Q: What does SOGGA give for a (110) slab of MnAgBr₃ (C2/m) (film 11.5 angstroms in thickness) (remark: doubtful: it includes the strain energy of another functional's geometry)?
A: The γ_surf is 0.15 J m-2.

Task: estimate the DFT (PBEsol) result for a (100) slab of Co₂ZrY₂ (Immm) (film 3.8 angstroms in thickness).
Answer: γ_surf 1.44 J m-2

Q: What does DFT-LDA give for a (11-20) slab of SnTi₂O₆ (P-31m) (film 10.0 angstroms in thickness) (remark: doubtful: it includes the strain energy of another functional's geometry)?
A: The γ_surf is 1.39 J m-2.

Task: estimate the DFT (PBEsol) result for a (110) slab of Tl₂PdF₆ (Fm-3m) (film 9.0 angstroms in thickness).
Answer: γ_surf 0.12 J m-2